Simulation summary

At the rigid-ion Morse (force field) level, the Sr2GeO4 (1 0 0) surface [P2_1/m] (10.8 Å film) shows a surface energy σ of 0.57 J/m2.
At the WC level, the Nb6Mo5Mn (0 0 1) surface [Immm] (13.4 Å film) (remark: doubtful: it includes the strain energy of another functional's geometry) shows a surface energy σ of 2.96 J/m2.